Simulation summary

a-InGaZnO4, O atom (bonded to 2 Ga and 1 Zn; 3.10 Å from the defect) at interstitial H (charge -1; as a hydroxyl; nearest metals Ga at 2.5 Å, Ga at 2.7 Å, In at 2.8 Å, Ga at 3.2 Å and Zn at 3.2 Å)
functional: r²SCAN
remark: not checked against measurements; a learned potential made the glass; it may ionize in a larger cell; metals trap two of the electrons, and in HSE06 such forms are almost never as stable as charge +1; includes a lasting rearrangement of the glass; without the cell's charged background, about 0.2 eV higher per unit of positive charge; with the core hole its sign may differ
initial-state contribution to the O 1s binding energy shift from the average over O atoms in the defect-free film: 0.26 eV
O 1s binding energy shift without final-state effects, relative to the same atom in the absence of the defect: -0.05 eV